Computed values

r2SCAN+rVV10 predicts that a (110)-oriented surface of trirutile WCr2O6 (atoms: relaxed in HSE06) has an IE (semilocal DFT) of 6.72 eV and an electron affinity (semilocal DFT) of 5.55 eV.
r²SCAN predicts that Pa3Si (protactinium silicide) (Pm-3m, no. 221) has a total magnetic moment per atom of 0.00 μB/atom.
r²SCAN gives ZrNb5C5 (zirconium niobium carbide) (C2/m, no. 12) a bulk modulus B0 of 259 GPa.
r2SCANh gives Mg7BeGa16Si8As32 (I-42m) a calculated fundamental gap including spin–orbit effects of 1.69 eV, a crystallographic density Dx of 4.48 g cm⁻³ and a formation energy with respect to competing phases of 18 meV per atom.